Calculated properties

non-crystalline HfO2 with 6.7 surface OH groups per square nanometer, reaction O-H* + InMe3 → O-InMe2* + CH4 (InMe3 = trimethylindium) at a full inhibitor layer of (dimethylamino)trimethylsilane (bound by SiMe3(NMe2) + H* → SiC3H9* + C2H7N; 2.5 per nm²), less one molecule per cell,, surface cell area 1.19 nm², p = 10 Pa; transition-state theory on ωB97M-V//r2SCAN+rVV10 (remark: not checked against measurements; one patch of a glass that a learned potential made; with estimated vibrations); Arrhenius activation energy of the reaction from the adsorbed state (250 °C) 1.05 eV; log10 of the rate constant of the reaction from the adsorbed state in s⁻¹ (250 °C) 3.0; log10 of the reverse rate constant in s⁻¹ (250 °C) 3.2; log10 of the reaction probability per collision (250 °C) -4.4